Simulation summary

We ran LDA on W₃Ta in Pmm2 (remark: doubtful) and found that its near-Fermi-level density of states (DOS, window half-width ≈ 0.2 eV) is 0.702 states/eV per atom.
When Mo2Si in I4/mcm is calculated with r2SCAN-L, the average volume per atom is 14.5 Å³ per atom.
We ran r2SCAN on MgTiNi₄ in F-43m and found that its bulk resistivity at room temperature is 30.6 micro-ohm cm.
We ran BEEF-vdW on YCuSTe in R-3m and found that its theoretical direct band gap is 1.378 eV.